Simulation summary

[HISS] CoGe4Mo [#26], (110) facet, 9.5 Å film: work function = 4.8 eV